Calculated properties

According to PET-OMat-S (machine-learned potential), orthorhombic Lu₃SeP₂ in Immm has a volume of 21.6 Å³/atom.
According to PBEsol, orthorhombic MgCdZnS₃ in Imm2 (remark: without LO-TO splitting) has an ω_max(Γ) of 367 cm^-1.
According to r2SCAN, L12 TiIr3 in Pm-3m (-1% biaxial strain in the (001) plane) has a theoretical density of 18.34 g cm⁻³, an average nearest-neighbor distance of 2.696 angstrom, a minimum first-shell distance around Ti of 2.696 angstrom, a longest Ti–X distance (X = first-shell neighbor) of 2.723 angstrom and a strain perpendicular to the (001) plane of 1.012 %.
At the PET-MAD-S 1.6 (machine-learned potential) level, tetragonal BaMg₂Ag₂ in I4/mmm shows a volume of 26.4 Å³/atom.
According to r2SCAN, trigonal Al₃NP₂ in P3m1 (-1% biaxial strain in the (0001) plane) has a lowest optical phonon frequency at Γ (imaginary shown as negative) of 98.45 cm^-1.
According to PBEsol, monoclinic Cu₂CdSiSSe₃ in Cm (+1.6% uniaxial strain along [100]) has a volume of 21.1 Å³/atom.
According to PET-OMAD-S (machine-learned potential), tetragonal MoIrPt in I4mm has a formation energy from the elements of -0.26 eV per atom.
At the r2SCAN level, tetragonal Rb₂AuH₅ in I4mm (remark: doubtful) shows a mh* (harmonic average over directions) of 2.499 mₑ.
At the MS0 level, ScLiO2 in P63/mmc shows a formation energy from the elements of -3.08 eV per atom.
According to r²SCAN+SOC, orthorhombic HfZr₅AuSn in Pmm2 (remark: doubtful: it includes the strain energy of another functional's geometry) has a ΔE_mix vs. Pm3̄ Zr₆AuSn and Pm3̄ Hf₆AuSn of 1.737 meV/atom.
According to r²SCANh, monoclinic K₂CaCd₂Te₄ in C2/m has a calculated minimum direct band gap of 2.274 eV.
According to HSE06+D3, cubic SnBr₄ in P4̄3m (on the lattice of SnCl4) has a calculated E_gap of 3.06 eV.
At the optB88-vdW level, SnGe3Si6 in I-4m2 shows a volume of 22.9 Å³/atom.
According to PBEsol, NiAuTe in F-43m has a bulk elastic modulus of 120 GPa.
According to PET-OMAD-S (machine-learned potential), tetragonal ZrZnAg in I4mm has a bulk elastic modulus of 106 GPa.
According to LDA, TiSn2Se6 in C2/m has a DOS within ~0.2 eV of EF of 0.300 states/eV per atom.
At the PBEsol level, MgHgSn2P4 in I-4 (+1.6% uniaxial strain along [001], other dimensions held) shows a calculated minimum direct band gap of 0.451 eV.
According to LDA, monoclinic KHBrI in Pm (remark: without LO-TO splitting) has an ω_max(Γ) of 1387 cm^-1.
At the PET-OMAD-S (machine-learned potential) level, tetragonal Mg₄Zn₃O₇ in I4/mmm (remark: without LO-TO splitting) shows an ω_max(Γ) of 627 cm^-1.
According to HSE06+D3, hexagonal N in P6₃/mmc (+1.5% uniaxial strain along [11-20]) has a lowest optical phonon frequency at Γ (imaginary shown as negative) of -42.98 cm^-1.
According to AM05, tetragonal ScPtPd₂ in P4/mmm (at 15 GPa) has a volume of 14.3 Å³/atom.
At the EV93 level, tetragonal CuIn₅S₄Se₄ in P4̄2m (remark: doubtful) shows a direction-averaged optical dielectric constant of 6.860 and a n∞ (orientational average) of 2.619.
At the PBEsol level, BaZnCO3F2 in P63/m shows a lowest optical phonon frequency at Γ (imaginary shown as negative) of 65.21 cm^-1, a direction-averaged optical dielectric constant of 3.003, a n∞ (orientational average) of 1.733 and a linear birefringence (e-ray index minus o-ray index) of -0.116.
According to AM05, orthorhombic Rb₃NaCuI₅ in Imm2 has a formation energy from the elements of -1.29 eV per atom.